First-principles data

Within r2SCAN, Nb2ScO6 [P21/c] is found to have a density of 5.06 g/cm³, an energy above competing phases of 41 meV/atom and a cohesive energy of 6.88 eV/atom.
V2GdO4 [I41/amd] was studied in r2SCAN+rVV10, where its density equals 6.78 g/cm³, its energy above competing phases equals 57 meV/atom, its cohesive energy equals 6.63 eV/atom and its states at Fermi level equals 0.10 per eV per atom.
Within r2SCAN, TiHoGe [P4/nmm] (NM calculation) is found to have a density of 7.66 g/cm³ and a states at Fermi level of 0.79 per eV per atom.
Cu3Ni [Pm-3m] was studied in r2SCAN, where its density equals 9.32 g/cm³, its energy above competing phases equals 32 meV/atom, its cohesive energy equals 4.04 eV/atom and its states at Fermi level equals 0.47 per eV per atom.
Within r2SCAN+rVV10, AlInLi2S4 [I-4] is found to have a density of 2.81 g/cm³, an energy above competing phases of 1 meV/atom and a cohesive energy of 4.03 eV/atom.
Ca16VSi7O32 [P1] was studied in r2SCAN, where its density equals 3.36 g/cm³, its energy above competing phases equals 21 meV/atom and its cohesive energy equals 6.16 eV/atom.
Within r2SCAN, Cu5Pd4Si [P-1] is found to have a density of 9.92 g/cm³, an energy above competing phases of 31 meV/atom, a cohesive energy of 4.30 eV/atom and a states at Fermi level of 0.28 per eV per atom.
cubic double perovskite strontium magnesium tungstate was studied in r2SCAN, where its density equals 6.43 g/cm³ and its cohesive energy equals 6.04 eV/atom.